{"compound": "ferroelectric orthorhombic ZrO₂", "system": "point defect Liᵢ", "method": "HSE06", "remark": "the carriers may be the host's own; a lower state may be missing; the host's gap may be too narrow; this method missed its lab check", "(1+/0) level relative to the valence band maximum [eV]": 4.98, "(1+/0) level's depth below the conduction band minimum [eV]": 0.54}
{"compound": "low quartz (SiO₂)", "system": "point defect Pt_Si, spin magnetic moments of 1 and 2 μB in charge states +1 and 0, respectively", "method": "HISS", "remark": "the spin is unsure; this method missed its lab check", "(1+/0) level relative to the valence band maximum [eV]": 1.80, "(1+/0) level's depth below the conduction band minimum [eV]": 7.18}
{"compound": "4H-SiC", "space_group": "P6₃mc", "system": "point defect Cr_Si, Wyckoff 2b site, 4-fold coordinated by C, mean neighbour distance 1.89 Å", "method": "HSE06", "remark": "less sure for a partly filled d or f shell; a charge may not be stable; the host's gap may be too narrow; this method missed its lab check", "(1+/0) level relative to the valence band maximum [eV]": 0.06, "(1+/0) level's depth below the conduction band minimum [eV]": 3.08, "(1-/2-) level relative to the valence band maximum [eV]": 3.05, "(1-/2-) level's depth below the conduction band minimum [eV]": 0.09, "expt.": "SiC (4H, P63mc): defect level below the conduction band 0.15 eV (for Cr, donor), defect level below the conduction band 0.74 eV (for Cr, donor), defect level below the conduction band 0.18 eV (for Cr, double acceptor, (-/2-) charge transition, quasicubic site, 51Cr implanted, DLTS)"}
{"compound": "zinc-blende BP", "space_group": "F-43m", "system": "Y on B's site", "method": "HSE06", "(1+/0) level relative to the valence band maximum [eV]": 0.84, "(1+/0) level's depth below the conduction band minimum [eV]": 1.12}
{"compound": "nickel interstitial embedded in the layer of an unsupported 2H-WSe₂ monolayer", "method": "rev-vdW-DF2", "remark": "the same atoms are lower as another defect; such values missed their lab check", "(0/1-) level relative to the valence band maximum [eV]": 1.72, "(0/1-) level's depth below the conduction band minimum [eV]": -0.12, "Fermi-level position of the 0/-1 charge-state transition, with the vacuum level as zero [eV]": -3.60}
{"compound": "HfO₂", "space_group": "P4₂/nmc", "system": "point defect Feᵢ", "method": "DD-RSH-CAM", "remark": "a lower state may be missing; less sure for a partly filled d or f shell; an unsure finite-size correction; this method missed its lab check", "(6+/5+) level relative to the valence band maximum [eV]": 1.50, "(6+/5+) level's depth below the conduction band minimum [eV]": 5.81}
{"compound": "Si", "system": "point defect Cu_Si, lowest-energy configuration for each charge state", "method": "r2SCAN", "remark": "the spin is unsure", "(1-/2-) level relative to the valence band maximum [eV]": 0.76, "pressure coefficient of the (-1/-2) charge transition level with respect to the valence band edge [meV/GPa]": 3, "shift per unit pressure of the (-1/-2) trap depth measured from the conduction band edge, EC − ET [meV/GPa]": -20, "expt.": "Si (Fd-3m): defect level below the conduction band 0.167 eV (for Cu, substitutional, double acceptor (-/2-), DLTS activation energy)"}
{"compound": "3R-MoS₂", "space_group": "R3m", "system": "point defect Crᵢ", "method": "HSE06", "remark": "a lower state may be missing; a less sure level; may be too deep; less sure for a partly filled d or f shell; this method missed its lab check", "(1+/0) level relative to the valence band maximum [eV]": 1.27, "(1+/0) level's depth below the conduction band minimum [eV]": 0.07}
{"compound": "GaN", "system": "point defect Cr_Ga, spin magnetic moments of 2 and 3 μB in charge states +1 and 0, respectively", "method": "HSE06", "(1+/0) level relative to the valence band maximum [eV]": 2.02, "(1+/0) level's depth below the conduction band minimum [eV]": 1.20}
{"compound": "Bi on N's site in free-standing monolayer h-BN", "method": "r²SCAN+rVV10 + SOC", "remark": "such values missed their lab check", "(1+/0) level relative to the valence band maximum [eV]": 0.10, "Fermi-level position of the +1/0 charge-state transition, with the vacuum level as zero [eV]": -5.94, "(0/1-) level relative to the valence band maximum [eV]": 4.78, "Fermi-level position of the 0/-1 charge-state transition, with the vacuum level as zero [eV]": -1.26}
{"compound": "an extra Sb atom in amorphous Si3N4", "system": "mean over cells' lowest sites", "method": "r2SCAN", "remark": "not checked against measurements; a learned potential made the glass; the guest binds to a flaw of the glass in some cells", "(3+/2+) level relative to the valence band maximum [eV]": 0.89, "(2+/1+) level relative to the valence band maximum [eV]": 0.92, "(1+/0) level relative to the valence band maximum [eV]": 1.68, "(0/1-) level relative to the valence band maximum [eV]": 1.95}
{"compound": "alpha-Si₃N₄", "system": "point defect Pd_Si, Wyckoff position 6c, coordinated by 4 N at an average distance of 1.74 Å", "method": "r²SCAN with HSE06 band edges", "remark": "less sure for a partly filled d or f shell; the host's gap may be too narrow", "(1+/0) level relative to the valence band maximum [eV]": 1.18, "(1+/0) level's depth below the conduction band minimum [eV]": 4.96, "(0/1-) level relative to the valence band maximum [eV]": 2.22, "(0/1-) level's depth below the conduction band minimum [eV]": 3.91, "(1-/2-) level relative to the valence band maximum [eV]": 3.48, "(1-/2-) level's depth below the conduction band minimum [eV]": 2.65}
{"compound": "Si₂ON₂", "space_group": "Cmc2₁", "system": "point defect As_N", "method": "HSE06", "remark": "the host's gap may be too narrow", "(2+/1+) level relative to the valence band maximum [eV]": 0.49, "(2+/1+) level's depth below the conduction band minimum [eV]": 6.11, "(1+/0) level relative to the valence band maximum [eV]": 0.92, "(1+/0) level's depth below the conduction band minimum [eV]": 5.68, "(0/2-) level relative to the valence band maximum [eV]": 5.53, "(0/2-) level's depth below the conduction band minimum [eV]": 1.07}
{"compound": "ZnTe", "system": "point defect B_Te", "method": "HSE06 + a hydrogenic model with r²SCAN's band mass", "remark": "spin-orbit coupling matters here, and is left out", "(0/1-) level relative to the valence band maximum [eV]": 0.07, "(0/1-) level's depth below the conduction band minimum [eV]": 2.25}
{"compound": "cubic Dy₂O₃", "system": "point defect C_O", "method": "HSE06", "remark": "the host's gap may be too narrow; 4f levels left out", "(0/1-) level relative to the valence band maximum [eV]": 3.37, "(0/1-) level's depth below the conduction band minimum [eV]": 2.10, "(1-/2-) level relative to the valence band maximum [eV]": 4.10, "(1-/2-) level's depth below the conduction band minimum [eV]": 1.37}
{"compound": "anatase TiO₂", "space_group": "I4₁/amd", "system": "point defect C_O", "method": "r²SCAN with HSE06 band edges", "remark": "a charge may not be stable; the host's gap is unsure", "(4+/2-) level relative to the valence band maximum [eV]": 3.04, "(4+/2-) level's depth below the conduction band minimum [eV]": 0.59}
{"compound": "B₄C", "space_group": "Cm", "system": "point defect Crᵢ", "method": "r²SCAN with HSE06 band edges", "remark": "a lower state may be missing; less sure for a partly filled d or f shell; a charge may not be stable; an unsure finite-size correction; the host's gap may be too narrow", "(3+/2+) level relative to the valence band maximum [eV]": 0.24, "(3+/2+) level's depth below the conduction band minimum [eV]": 3.56}
{"compound": "ZnInGaO₄", "space_group": "R3m", "system": "point defect Al_Ga", "method": "DD-RSH-CAM", "remark": "not converged with the cell's size; a charge may not be stable; the carriers may be the host's own; the host's gap may be too wide", "(2+/1+) level relative to the valence band maximum [eV]": 1.04, "(2+/1+) level's depth below the conduction band minimum [eV]": 3.42, "(1+/0) level relative to the valence band maximum [eV]": 1.21, "(1+/0) level's depth below the conduction band minimum [eV]": 3.26}
{"compound": "hexagonal La₂O₃", "space_group": "P-3m1", "system": "point defect Zn_La, spin magnetic moments of 0 and 1 μB in charge states -1 and -2, respectively", "method": "HSE06", "remark": "one charge is never the lowest (negative U); the host itself traps this carrier about as well", "(1-/2-) level relative to the valence band maximum [eV]": 4.89, "(1-/2-) level's depth below the conduction band minimum [eV]": 0.35}
{"compound": "HfZrO₄", "space_group": "Cmmm", "system": "point defect Sc_Hf", "method": "DD-RSH-CAM", "remark": "less sure for a partly filled d or f shell; a lower state may be missing; the carriers may be the host's own; a charge may not be stable; this method missed its lab check", "(1+/0) level relative to the valence band maximum [eV]": 1.07, "(1+/0) level's depth below the conduction band minimum [eV]": 5.38}
{"compound": "Al₇BN₈", "space_group": "Cm", "system": "point defect Na_B, ordered phase of the alloy", "method": "HSE06", "remark": "the host's gap may be too narrow", "(1+/0) level relative to the valence band maximum [eV]": 0.54, "(1+/0) level's depth below the conduction band minimum [eV]": 4.52, "(0/1-) level relative to the valence band maximum [eV]": 0.84, "(0/1-) level's depth below the conduction band minimum [eV]": 4.21, "(1-/2-) level relative to the valence band maximum [eV]": 1.28, "(1-/2-) level's depth below the conduction band minimum [eV]": 3.77}
{"compound": "MgO", "system": "point defect C_Mg", "method": "G0W0@r²SCAN + r²SCAN relaxation energies", "remark": "the host's gap may be too narrow; not converged with the cell's size; not checked against measurements", "(2+/1+) level relative to the valence band maximum [eV]": 3.74, "(1+/0) level relative to the valence band maximum [eV]": 4.32}
{"compound": "Ge", "system": "point defect Cᵢ, spin magnetic moments of 1 and 0 μB in charge states +1 and 0, respectively", "method": "DD-r²SCAN", "remark": "the spin is unsure", "(1+/0) level relative to the valence band maximum [eV]": 0.30, "(1+/0) level's depth below the conduction band minimum [eV]": 0.41}
{"compound": "an adatom of Cl on free-standing monolayer 2H-MoSe2", "method": "HSE06", "remark": "such values missed their lab check", "(1+/0) level relative to the valence band maximum [eV]": 0.20, "(1+/0) level's depth below the conduction band minimum [eV]": 1.78, "Fermi-level position of the +1/0 charge-state transition, with the vacuum level as zero [eV]": -5.53, "(0/1-) level relative to the valence band maximum [eV]": 0.95, "(0/1-) level's depth below the conduction band minimum [eV]": 1.03, "Fermi-level position of the 0/-1 charge-state transition, with the vacuum level as zero [eV]": -4.78}
{"compound": "Sn-substitutional Ga in freestanding ML 1T-SnSe₂", "method": "dielectric-dependent range-separated hybrid r²SCAN", "remark": "such values missed their lab check", "(2+/1+) level relative to the valence band maximum [eV]": 0.54, "(2+/1+) level's depth below the conduction band minimum [eV]": 1.83, "Fermi-level position of the +2/+1 charge-state transition, with the vacuum level as zero [eV]": -6.51, "(1+/1-) level relative to the valence band maximum [eV]": 1.14, "(1+/1-) level's depth below the conduction band minimum [eV]": 1.22, "Fermi-level position of the +1/-1 charge-state transition, with the vacuum level as zero [eV]": -5.90}
{"compound": "scandium ad-atom on a single freestanding sheet of 2H-phase WS₂", "method": "dielectric-dependent range-separated hybrid r²SCAN", "remark": "a charge is only barely stable; such values missed their lab check", "(0/1-) level relative to the valence band maximum [eV]": 2.86, "(0/1-) level's depth below the conduction band minimum [eV]": 0.07, "Fermi-level position of the 0/-1 charge-state transition, with the vacuum level as zero [eV]": -3.57}
{"compound": "an extra Ba atom in hydrogenated amorphous silicon carbonitride (SiCN:H) with 39% H", "system": "mean over cells' lowest sites", "method": "DD-PBE0 on r²SCAN geometries", "remark": "not checked against measurements; the glass is a bond-switching model", "(2+/0) level relative to the valence band maximum [eV]": 2.75}
{"compound": "Ge₄Se₃S", "space_group": "P-1", "system": "point defect As_Se, ordered alloy, Wyckoff position 2i, coordinated by 3 Ge at an average distance of 2.57 Å", "method": "DD-RSH-CAM", "remark": "may be too deep; this method missed its lab check", "(0/1-) level relative to the valence band maximum [eV]": 0.20, "(0/1-) level's depth below the conduction band minimum [eV]": 1.21}
{"compound": "Sb_Ga defect in a free-standing GaSe monolayer", "method": "rev-vdW-DF2", "remark": "such values missed their lab check", "(2+/1+) level relative to the valence band maximum [eV]": -0.16, "(2+/1+) level's depth below the conduction band minimum [eV]": 2.02, "Fermi-level position of the +2/+1 charge-state transition, with the vacuum level as zero [eV]": -6.18, "(1+/0) level relative to the valence band maximum [eV]": 0.43, "(1+/0) level's depth below the conduction band minimum [eV]": 1.44, "Fermi-level position of the +1/0 charge-state transition, with the vacuum level as zero [eV]": -5.59}
{"compound": "cross-layer V_Te–O_Te complex in freestanding single-layer 2H-MoTe₂", "method": "dielectric-dependent range-separated hybrid r²SCAN", "remark": "such values missed their lab check", "(2+/1+) level relative to the valence band maximum [eV]": -0.07, "(2+/1+) level's depth below the conduction band minimum [eV]": 1.97, "Fermi-level position of the +2/+1 charge-state transition, with the vacuum level as zero [eV]": -5.47, "(1+/0) level relative to the valence band maximum [eV]": 0.12, "(1+/0) level's depth below the conduction band minimum [eV]": 1.78, "Fermi-level position of the +1/0 charge-state transition, with the vacuum level as zero [eV]": -5.28}
{"compound": "zinc-blende InP", "space_group": "F-43m", "system": "interstitial Ag", "method": "HSE06 + a hydrogenic model with r²SCAN's band mass", "remark": "a lower state may be missing; less sure for a partly filled d or f shell; this method missed its lab check", "(1+/0) level relative to the valence band maximum [eV]": 1.42, "(1+/0) level's depth below the conduction band minimum [eV]": 0.00}
{"compound": "rutile SnO₂", "space_group": "P4₂/mnm", "system": "point defect Liᵢ", "method": "DD-RSH-CAM + a hydrogenic model with r²SCAN's band mass", "remark": "a lower state may be missing; the host's gap may be too wide; this method missed its lab check", "(1+/0) level relative to the valence band maximum [eV]": 4.12, "(1+/0) level's depth below the conduction band minimum [eV]": 0.03}